crystal & space group & case & theory & remark & result \\
\hline
hexagonal Nb₇Ru₆B₈ & P6/m & geometry optimized at the r²SCAN level & r²SCAN + Boltzmann transport with a constant mean free path & this method missed its lab check; the bands' parts of the mean Hall coefficient nearly cancel, so unequal scattering could change even its sign; so anisotropic that a polycrystal's value can lie far from the mean & Hall carrier concentration n_H at 295 K (from the magnitude of the mean R_H) 5.07 ×10²² cm⁻³; Hall mobility per nm of mean free path at 295 K 0.532 cm²/Vs \\
orthorhombic K₃Au₅Pb & Imma & r²SCAN meta-GGA geometry, axes labelled b, c, a from longest to shortest & LAK + Boltzmann transport with a constant mean free path & the same calculation in r2SCAN missed its lab check; so anisotropic that a polycrystal's value can lie far from the mean & Hall carrier concentration n_H at 295 K (from the magnitude of the mean R_H) 0.247 ×10²² cm⁻³; Hall mobility per nm of mean free path at 295 K 5.90 cm²/Vs \\
Cu2ZrIn & Fm-3m & r2SCAN structure & r²SCAN + spin-orbit coupling + Boltzmann transport with a constant mean free path & the same calculation in r2SCAN missed its lab check & Hall carrier concentration n_H at 295 K (from the magnitude of the mean R_H) 2.76 ×10²² cm⁻³; Hall mobility per nm of mean free path at 295 K 1.73 cm²/Vs \\
cubic Laves phase TaCr₂ & - & geometry optimized at the r²SCAN level & r²SCAN + spin-orbit coupling + Boltzmann transport with a constant mean free path & the same calculation in r2SCAN missed its lab check & Hall carrier concentration n_H at 295 K (from the magnitude of the mean R_H) 6.78 ×10²² cm⁻³; Hall mobility per nm of mean free path at 295 K 0.881 cm²/Vs \\
orthorhombic SrHg₂ & Imma & r²SCAN geometry, a < b < c setting & r²SCAN + Boltzmann transport with a constant mean free path & this method missed its lab check & Hall carrier concentration n_H at 295 K (from the magnitude of the mean R_H) 2.37 ×10²² cm⁻³; Hall mobility per nm of mean free path at 295 K 1.43 cm²/Vs \\
cubic Sr & Im-3m & geometry optimized at the r²SCAN level & PBEsol + Boltzmann transport with a constant mean free path & the same calculation in r2SCAN missed its lab check & Hall carrier concentration n_H at 295 K (from the magnitude of the mean R_H) 0.550 ×10²² cm⁻³; Hall mobility per nm of mean free path at 295 K 3.40 cm²/Vs \\
hexagonal BaTiS₃ & P6₃/mmc & geometry optimized at the r²SCAN level & LAK + Boltzmann transport with a constant mean free path & the same calculation in r2SCAN missed its lab check; its Fermi surface is small, so slight doping could change this greatly; it has a gap, or nearly one, in some functional, so may be no metal; may not be converged & Hall carrier concentration n_H at 295 K (from the magnitude of the mean R_H) 0.0239 ×10²² cm⁻³; Hall mobility per nm of mean free path at 295 K 2.77 cm²/Vs \\
CaNiN & P42/mmc & r2SCAN structure & PBEsol + Boltzmann transport with a constant mean free path & the same calculation in r2SCAN missed its lab check; so anisotropic that a polycrystal's value can lie far from the mean; numerically unsure, as it hardly conducts in one direction & Hall carrier concentration n_H at 295 K (from the magnitude of the mean R_H) 2.76 ×10²² cm⁻³ \\
Li5Sn2 & R-3m & r2SCAN structure & HSE06 + Boltzmann transport with a constant mean free path & the same calculation in r2SCAN missed its lab check & Hall carrier concentration n_H at 295 K (from the magnitude of the mean R_H) 1.83 ×10²² cm⁻³; Hall mobility per nm of mean free path at 295 K 1.35 cm²/Vs \\
rhombohedral NbBe₃ & R-3m & geometry optimized at the r²SCAN level & r²SCAN + spin-orbit coupling + Boltzmann transport with a constant mean free path & the same calculation in r2SCAN missed its lab check & Hall carrier concentration n_H at 295 K (from the magnitude of the mean R_H) 1.47 ×10²² cm⁻³; Hall mobility per nm of mean free path at 295 K 2.22 cm²/Vs \\
bcc Ta & - & geometry optimized at the r²SCAN level & LAK + Boltzmann transport with a constant mean free path & the same calculation in r2SCAN missed its lab check & Hall carrier concentration n_H at 295 K (from the magnitude of the mean R_H) 6.58 ×10²² cm⁻³; Hall mobility per nm of mean free path at 295 K 2.09 cm²/Vs \\
tetragonal BaAu₂Sn₂ & P4/nmm & geometry optimized at the r²SCAN level & LAK + Boltzmann transport with a constant mean free path & the same calculation in r2SCAN missed its lab check; so anisotropic that a polycrystal's value can lie far from the mean & Hall carrier concentration n_H at 295 K (from the magnitude of the mean R_H) 3.09 ×10²² cm⁻³; Hall mobility per nm of mean free path at 295 K 1.27 cm²/Vs \\
hexagonal Y₅Si₃C & P6₃/mcm & geometry optimized at the r²SCAN level & r²SCAN + spin-orbit coupling + Boltzmann transport with a constant mean free path & the same calculation in r2SCAN missed its lab check; so anisotropic that a polycrystal's value can lie far from the mean & Hall carrier concentration n_H at 295 K (from the magnitude of the mean R_H) 1.73 ×10²² cm⁻³; Hall mobility per nm of mean free path at 295 K 1.18 cm²/Vs \\
orthorhombic AuTe₂Cl & Cmcm & r²SCAN meta-GGA geometry, axes labelled b, c, a from longest to shortest & r²SCAN + Boltzmann transport with a constant mean free path & this method missed its lab check; without dispersion, so weakly bound layers or chains may lie too far apart; its Fermi surface is small, so slight doping could change this greatly; so anisotropic that a polycrystal's value can lie far from the mean; numerically unsure, as it hardly conducts in one direction & Hall carrier concentration n_H at 295 K (from the magnitude of the mean R_H) 0.0319 ×10²² cm⁻³ \\
hexagonal ZrRhSn & P-62m & geometry optimized at the r²SCAN level & LAK + Boltzmann transport with a constant mean free path & the same calculation in r2SCAN missed its lab check; so anisotropic that a polycrystal's value can lie far from the mean; numerically unsure, as it hardly conducts in one direction & Hall carrier concentration n_H at 295 K (from the magnitude of the mean R_H) 0.281 ×10²² cm⁻³ \\
LaNi5P3 & Cmcm & r2SCAN structure, axes a < c < b & r²SCAN + spin-orbit coupling + Boltzmann transport with a constant mean free path & the same calculation in r2SCAN missed its lab check & Hall carrier concentration n_H at 295 K (from the magnitude of the mean R_H) 4.29 ×10²² cm⁻³; Hall mobility per nm of mean free path at 295 K 0.780 cm²/Vs \\
tetragonal LaRuGe₃ & I4mm & geometry optimized at the r²SCAN level & LAK + Boltzmann transport with a constant mean free path & the same calculation in r2SCAN missed its lab check & Hall carrier concentration n_H at 295 K (from the magnitude of the mean R_H) 12.0 ×10²² cm⁻³; Hall mobility per nm of mean free path at 295 K 0.286 cm²/Vs \\
Mg2Ga5 & I4/mmm & r2SCAN structure & r²SCAN + Boltzmann transport with a constant mean free path & this method missed its lab check & Hall carrier concentration n_H at 295 K (from the magnitude of the mean R_H) 2.04 ×10²² cm⁻³; Hall mobility per nm of mean free path at 295 K 1.57 cm²/Vs \\
C49-TiSi₂ & - & r²SCAN meta-GGA geometry, axes labelled b, c, a from longest to shortest & HSE06 + Boltzmann transport with a constant mean free path & the same calculation in r2SCAN missed its lab check; so anisotropic that a polycrystal's value can lie far from the mean & Hall carrier concentration n_H at 295 K (from the magnitude of the mean R_H) 2.02 ×10²² cm⁻³; Hall mobility per nm of mean free path at 295 K 1.32 cm²/Vs \\
trigonal Li₁₃Sn₅ & P-3m1 & geometry optimized at the r²SCAN level & r²SCAN + Boltzmann transport with a constant mean free path & this method missed its lab check; so anisotropic that a polycrystal's value can lie far from the mean & Hall carrier concentration n_H at 295 K (from the magnitude of the mean R_H) 1.52 ×10²² cm⁻³; Hall mobility per nm of mean free path at 295 K 1.61 cm²/Vs \\
orthorhombic Lu₂AlSi₂ & Immm & r²SCAN geometry, a < b < c setting & LAK + Boltzmann transport with a constant mean free path & the same calculation in r2SCAN missed its lab check; so anisotropic that a polycrystal's value can lie far from the mean & Hall carrier concentration n_H at 295 K (from the magnitude of the mean R_H) 1.44 ×10²² cm⁻³; Hall mobility per nm of mean free path at 295 K 2.89 cm²/Vs \\
YNiB4 & I4/mmm & r2SCAN structure & HSE06 + Boltzmann transport with a constant mean free path & the same calculation in r2SCAN missed its lab check & Hall carrier concentration n_H at 295 K (from the magnitude of the mean R_H) 1.29 ×10²² cm⁻³; Hall mobility per nm of mean free path at 295 K 2.15 cm²/Vs \\
HfIr3B4 & P63/m & r2SCAN structure & r²SCAN + spin-orbit coupling + Boltzmann transport with a constant mean free path & the same calculation in r2SCAN missed its lab check; so anisotropic that a polycrystal's value can lie far from the mean & Hall carrier concentration n_H at 295 K (from the magnitude of the mean R_H) 1.13 ×10²² cm⁻³; Hall mobility per nm of mean free path at 295 K 2.60 cm²/Vs \\
BaCuN & C2/c & r2SCAN structure, axes b < c < a & r²SCAN + spin-orbit coupling + Boltzmann transport with a constant mean free path & the same calculation in r2SCAN missed its lab check; its Fermi surface is small, so slight doping could change this greatly; it has a gap, or nearly one, in some functional, so may be no metal; so anisotropic that a polycrystal's value can lie far from the mean & Hall carrier concentration n_H at 295 K (from the magnitude of the mean R_H) 0.0142 ×10²² cm⁻³; Hall mobility per nm of mean free path at 295 K 3.61 cm²/Vs \\
hexagonal ZrPtGa & P-62m & geometry optimized at the r²SCAN level & LAK + Boltzmann transport with a constant mean free path & the same calculation in r2SCAN missed its lab check; so anisotropic that a polycrystal's value can lie far from the mean; numerically unsure, as it hardly conducts in one direction & Hall carrier concentration n_H at 295 K (from the magnitude of the mean R_H) 0.881 ×10²² cm⁻³ \\
C15 LaNi₂ & - & geometry optimized at the r²SCAN level & r²SCAN + Boltzmann transport with a constant mean free path & this method missed its lab check & Hall carrier concentration n_H at 295 K (from the magnitude of the mean R_H) 2.24 ×10²² cm⁻³; Hall mobility per nm of mean free path at 295 K 1.76 cm²/Vs \\
tetragonal Ta₂Co & I4/mcm & geometry optimized at the r²SCAN level & r²SCAN + spin-orbit coupling + Boltzmann transport with a constant mean free path & the same calculation in r2SCAN missed its lab check & Hall carrier concentration n_H at 295 K (from the magnitude of the mean R_H) 8.05 ×10²² cm⁻³; Hall mobility per nm of mean free path at 295 K 0.581 cm²/Vs \\
tetragonal LaC₂ & - & geometry optimized at the r²SCAN level & LAK + Boltzmann transport with a constant mean free path & the same calculation in r2SCAN missed its lab check & Hall carrier concentration n_H at 295 K (from the magnitude of the mean R_H) 2.22 ×10²² cm⁻³; Hall mobility per nm of mean free path at 295 K 2.23 cm²/Vs \\
3R-Ta2CS2 & R-3m & r2SCAN structure & r²SCAN + Boltzmann transport with a constant mean free path & this method missed its lab check; without dispersion, so weakly bound layers or chains may lie too far apart; the bands' parts of the mean Hall coefficient nearly cancel, so unequal scattering could change even its sign; so anisotropic that a polycrystal's value can lie far from the mean; numerically unsure, as it hardly conducts in one direction & Hall carrier concentration n_H at 295 K (from the magnitude of the mean R_H) 6.03 ×10²² cm⁻³ \\
monoclinic Sr₂Pt₂In & C2/c & relaxed using the r2SCAN functional, b the shortest axis and a the longest & PBEsol + Boltzmann transport with a constant mean free path & the same calculation in r2SCAN missed its lab check & Hall carrier concentration n_H at 295 K (from the magnitude of the mean R_H) 2.60 ×10²² cm⁻³; Hall mobility per nm of mean free path at 295 K 0.707 cm²/Vs \\
B2 YCd & Pm-3m & geometry optimized at the r²SCAN level & LAK + Boltzmann transport with a constant mean free path & the same calculation in r2SCAN missed its lab check & Hall carrier concentration n_H at 295 K (from the magnitude of the mean R_H) 3.83 ×10²² cm⁻³; Hall mobility per nm of mean free path at 295 K 1.25 cm²/Vs \\
hexagonal Ir₆Sn₅B₂ & P-62m & geometry optimized at the r²SCAN level & LAK + Boltzmann transport with a constant mean free path & the same calculation in r2SCAN missed its lab check & Hall carrier concentration n_H at 295 K (from the magnitude of the mean R_H) 3.07 ×10²² cm⁻³; Hall mobility per nm of mean free path at 295 K 0.694 cm²/Vs \\